First-principles data

| compound | symmetry | theory | remark | result |
|---|---|---|---|---|
| LaSc2Pd2 | I4/mmm | r²SCAN | - | colour CIELAB (L*) 78; colour CIELAB (a*) 0.00; colour CIELAB (b*) 14; colour CIELAB (C*) 14 |
| potassium thallium telluride K3TlTe4 | Immm, orthorhombic | HSE | - | calculated least direct gap 0.66 eV; calculated band gap with spin-orbit coupling 0.23 eV; calculated least direct gap with spin-orbit coupling 0.48 eV |
| ScNpTiO6 | P42nm | r²SCAN | - | electron mass (in the ab plane) 7.4 m_e; electron mass (along c) 2.7 m_e |
| yttrium cobalt zinc carbide Y2CoZnC | P4/mmm, tetragonal | r²SCAN | metallic, and in good metals electrons carry most of the heat | electronic thermal conductivity by Wiedemann Franz at 300 K 25 W/(m K); bulk over shear modulus 1.67; longitudinal sound speed 5.56 km/s; transverse sound speed 3.21 km/s; mean sound speed 3.57 km/s; Debye temperature 405 K; minimum lattice thermal conductivity 0.97 W/(m K) |